Compound & Space group & Theory & Result & measured \\
\hline
LiTi7V7O28S & P1 & r2SCAN+U & density 3.78 g/cm³; energy above competing phases 98 meV/atom & - \\
V2Si4O13 & C2 & r2SCAN+U & density 2.50 g/cm³; energy above competing phases 58 meV/atom & - \\
Rh3NaO6 & Pmm2 & r2SCAN & density 5.40 g/cm³; energy above competing phases 100 meV/atom; cohesive energy 4.48 eV/atom; states at Fermi level 0.52 per eV per atom & - \\
GaZnPt2 & P4/mmm & r2SCAN & density 15.12 g/cm³; energy above competing phases 59 meV/atom; cohesive energy 4.51 eV/atom; states at Fermi level 0.21 per eV per atom & - \\
Ge2BrF3 & P212121 & r2SCAN+rVV10 & density 4.00 g/cm³; energy above competing phases 33 meV/atom; cohesive energy 3.82 eV/atom & - \\
RhPt2PdSe4I2F2 & P1 & rev-vdW-DF2 & density 6.92 g/cm³; energy above competing phases 71 meV/atom; states at Fermi level 0.25 per eV per atom & - \\
Mo2AlC MAX phase & P63/mmc & r2SCAN & density 7.26 g/cm³; energy above competing phases 65 meV/atom; cohesive energy 5.79 eV/atom; states at Fermi level 0.43 per eV per atom & - \\
V2CuNa2O8 & P21 & r2SCAN+U & density 3.00 g/cm³; energy above competing phases 136 meV/atom & - \\
Zr4C3Te2 & P63/mmc & r2SCAN & density 6.54 g/cm³; energy above competing phases 239 meV/atom; cohesive energy 6.35 eV/atom; states at Fermi level 0.51 per eV per atom & - \\
ThIn2N2 & Cm & r2SCAN & density 7.86 g/cm³; cohesive energy 4.74 eV/atom; states at Fermi level 0.014 per eV per atom & - \\
TiB2 & I41/amd & PBEsol & density 4.62 g/cm³; energy above competing phases 15 meV/atom; states at Fermi level 0.05 per eV per atom & TiB2 (P6/mmm): density = 4.5 g/cm³ (pore-free) \\
PtBa2 & P-3m1 & r2SCAN+rVV10 & density 5.83 g/cm³; energy above competing phases -18 meV/atom; cohesive energy 4.19 eV/atom; states at Fermi level 0.44 per eV per atom & - \\